{"compound": "monoclinic HfO2", "space_group": "P21/c", "system": "Lu on Hf's site next to interstitial Cu, charge +1, spin 1/2, about C1 symmetry, nucleus: Lu with 7 O at 2.14 to 2.32 Å, part of the defect, 2.99 Å from the atom with the most spin", "method": "HSE", "remark": "the isotropic part lacks core polarization", "isotropic ¹⁷⁵Lu hyperfine coupling a [MHz]": -7.96, "axial ¹⁷⁵Lu hyperfine coupling b (A∥ = a + 2b) [MHz]": 0.27}